Calculated properties

hcp rhenium, under 5 GPa by optB88-vdW => resistivity times mean free path, ρλ (along c) 4.446 10⁻¹⁶ Ω m²